| Compound | Symmetry | System | Functional | Remark | Volume per atom [Å³/atom] |
|---|---|---|---|---|---|
| TeAs2 | P-3m1, #164 | at 1.5 GPa | r²SCAN+D4 | - | 24.1 |
| Mg4Au3In | R-3m | - | DFT-PBEsol | - | 18.3 |
| MnFe8Ni3 | Pmmm, #47 | at 5 GPa | DFT-HSE06 | - | 11.9 |
| TaNb2MoS8 | Pmm2, #25 | -0.5% uniaxial strain along [100] | rev-vdW-DF2 | - | 19.0 |
| LaNiRhSn2 | P4/nmm, #129 | -4.5% biaxial strain in the (001) plane | DFT-PBEsol | - | 19.6 |
| Na2ScBiSe2S2 | P2/m, #10 | - | DFT-r2SCAN | - | 23.5 |
| NiVF6 | R-3 | - | CHGNet 0.3.0 (machine-learned potential) | not the ground state | 12.8 |
| Sc4GaC2Sb | P-6m2, #187 | - | DFT-HSE06 | - | 17.5 |
| Fe3As | Pm-3m, #221 | - | DFT-HSE06 | - | 13.1 |
| Cd3MgO | Pm-3m, #221 | - | DFT-PBEsol | - | 19.8 |
| Hg4Zn2S3Te3 | P3m1, #156 | at 3 GPa | SOGGA | - | 26.0 |
| La4GeAsSe2 | Imma, #74 | Imma order with 62% unlike pairs | SevenNet-0 (machine-learned potential) | - | 29.5 |